First-principles data

Task: estimate the DD-RSH-CAM result for Ta on In's site in InAl3As4 (P-43m) (an ordered alloy).
Answer: nearest-neighbor Ta-As distance (charge state +2) 2.48 angstrom, off-center distance of the Ta dopant, charge state +2 0.03 angstrom, nearest-neighbor Ta-As distance (charge state +1) 2.51 angstrom, off-center distance of the Ta dopant, charge state +1 0.02 angstrom, nearest-neighbor Ta-As distance (charge state 0) 2.54 angstrom and off-center distance of the Ta dopant, charge state 0 0.01 angstrom